Calculated properties

According to r2SCAN+rVV10, a substrate-free Hf0.5Zr0.5O2 film with a thickness of 6 cation layers, cut parallel to the (010) plane of the polar Pca21 crystal (polar axis c, Hf and Zr in alternate planes, with 1 × (O added as a peroxide) on each face per 27 Å² cell) (remark: not checked against measurements) has a mean bond length of O bound to 2 cations (at the face with the lower vacuum level) of 2.04 Å, a mean Bader charge of O bound to 2 cations (at the face with the lower vacuum level) of -1.25 e, a mean bond length of O bound to 3 cations (at the face with the lower vacuum level) of 2.11 Å, a mean Bader charge of O bound to 3 cations (at the face with the lower vacuum level) of -1.32 e, a mean bond length of O bound to 4 cations (at the face with the lower vacuum level) of 2.20 Å and a mean Bader charge of O bound to 4 cations (at the face with the lower vacuum level) of -1.34 e. At the r2SCAN+rVV10 level, a free-standing (100) slab of nonpolar orthorhombic (Pbcn) ZrO2 with 6 cation layers (indexed on a 5.0 × 5.6 × 5.2 Å cell, at +3% biaxial strain, bare) (remark: not checked against measurements; the Pbcn crystal isn't quite a minimum) shows a mean bond length of O bound to 2 cations (at the surface) of 1.97 Å, a mean Bader charge of O bound to 2 cations (at the surface) of -1.23 e, a mean bond length of O bound to 3 cations (at the surface) of 2.10 Å and a mean Bader charge of O bound to 3 cations (at the surface) of -1.32 e. At the r2SCAN+rVV10 level, a free-standing (011) slab of nonpolar orthorhombic (Pbcn) HfO2 with 5 cation layers (indexed on a 4.9 × 5.7 × 5.2 Å cell, bare) (remark: not checked against measurements; it may have no barrier to the lower form; only metastable) shows a mean bond length of O bound to 2 cations (at the surface) of 1.98 Å, a mean Bader charge of O bound to 2 cations (at the surface) of -1.27 e, a mean bond length of O bound to 3 cations (at the surface) of 2.09 Å and a mean Bader charge of O bound to 3 cations (at the surface) of -1.29 e. At the r2SCAN+rVV10 level, a free-standing rutile (P42/mnm) TiO2(101) slab with 6 cation layers (2×1 cell, with 5 H2O taken up on each face per 50 Å² cell) (remark: not checked against measurements; some molecules are loosely bound and turn easily; sensitive to the arrangement of H) shows a mean bond length of O bound to 2 cations (at the face with the higher vacuum level) of 1.83 Å, a mean Bader charge of O bound to 2 cations (at the face with the higher vacuum level) of -1.11 e, a mean bond length of O bound to 3 cations (at the face with the higher vacuum level) of 1.97 Å, a mean Bader charge of O bound to 3 cations (at the face with the higher vacuum level) of -1.19 e, a mean bond length of OH bound to 1 cation (at the face with the higher vacuum level) of 1.95 Å and a mean Bader charge of OH bound to 1 cation (at the face with the higher vacuum level) of -0.62 e. At the r2SCAN+rVV10 level, a (010)-oriented freestanding β-Ga2O3 (C2/m) film 10 cation layers thick (indexed on a 12.2 × 3.0 × 5.8 Å cell, bare) (remark: not checked against measurements) shows a mean bond length of O bound to 2 cations (at the surface) of 1.83 Å, a mean Bader charge of O bound to 2 cations (at the surface) of -1.19 e, a mean bond length of O bound to 3 cations (at the surface) of 1.94 Å and a mean Bader charge of O bound to 3 cations (at the surface) of -1.27 e.